rMS-RPBEl predicts that ordered In0.625Ga0.375As0.625Sb0.375 (R3m) (remark: doubtful: it includes the strain energy of another functional's geometry) has a formation energy of -0.15 eV atom⁻¹.
LDA predicts that NbZnGa (P6_3/mmc) (remark: doubtful: it includes the strain energy of another functional's geometry) has a formation energy of -0.15 eV atom⁻¹.